Compound & Space group & System & Method & Remark & Se 3d core-level binding energy shift from the defect-free crystal [eV] & Se 3d initial-state CLS vs. defect-free bulk [eV] & Core-hole screening component of the selenium 3d XPS chemical shift vs. the defect-free crystal [eV] \\
\hline
zinc-blende ZnSe & F-43m, cubic & vacancy–H defect pair (V_Se–H_i), charge +1, atom: Se with 4 Zn at 2.37 to 2.49 Å, 4.0 Å from the defect & r2SCAN ΔSCF & such values missed their lab check, which had only other elements & 0.48 & 0.48 & 0.00 \\
2H-tungsten diselenide & P63/mmc, hexagonal & Nb–H defect pair (Nb_W–H_i), 2H polytype, at the measured lattice, charge 0, atom: Se with 2 W at 2.53 Å and 1 Nb at 2.55 Å, 2.6 Å from the defect & r2SCAN ΔSCF & such values missed their lab check, which had only other elements & -0.25 & -0.24 & -0.01 \\